methylated amorphous SiO2 (a model of SiOCH), with 2.8 Si-CH3 and 1.4 OH per nm², acetic acid adsorbed, 1.45 nm² cell by transition-state theory on r2SCAN+rVV10 (remark: not checked against measurements; a lower, reacted state exists; one patch of a glass that a learned potential made; the slab may have a lower form) -> Arrhenius activation energy of molecular desorption (250 °C) 0.74 eV, log10 of the prefactor of molecular desorption in s⁻¹ (250 °C) 17.1, log10 of the rate constant of molecular desorption in s⁻¹ (150 °C) 8.2, log10 of the rate constant of molecular desorption in s⁻¹ (250 °C) 9.9, log10 of the rate constant of molecular desorption in s⁻¹ (350 °C) 11.1, log10 of the rate constant of molecular desorption in s⁻¹ (450 °C) 11.9
β-Si₃N₄(0001) surface with OH and NH densities of 6.0 and 6.0 nm⁻², respectively, tricarbonyl(trimethylenemethane)ruthenium adsorbed, 1.50 nm² of surface per supercell by transition-state theory on optB88-vdW//r2SCAN+rVV10 (remark: not checked against measurements; the slab has a lower form) -> Arrhenius activation energy of molecular desorption (250 °C) 0.59 eV, log10 of the rate constant of molecular desorption in s⁻¹ (150 °C) 10.2, log10 of the rate constant of molecular desorption in s⁻¹ (250 °C) 11.6, log10 of the rate constant of molecular desorption in s⁻¹ (350 °C) 12.5, log10 of the rate constant of molecular desorption in s⁻¹ (450 °C) 13.1